First-principles data

formula  case  theory  remark  isotropic ⁶⁷Zn hyperfine coupling [MHz]  principal ⁶⁷Zn hyperfine value (smallest in size) [MHz]  principal ⁶⁷Zn hyperfine value (middle in size) [MHz]  principal ⁶⁷Zn hyperfine value (largest in size) [MHz]
amorphous InGaZnO4 of low density (5.24 g/cm³)  Zn atom (neighbours O at 1.87 and 1.91 Å; nearest metal In at 2.91 Å; 1.84 Å from the defect) at an O vacancy holding one H (charge 0; as H on metal; the missing O was bonded to 1 In and 2 Zn; nearest metals Zn at 1.8 Å, In at 1.9 Å, Zn at 2.1 Å, Zn at 2.5 Å and Zn at 3.2 Å)  HSE06 on r²SCAN geometries  not checked against measurements; a learned potential made the glass; the isotropic part lacks core polarization; this form is never the stable one in HSE06  204  194  199  220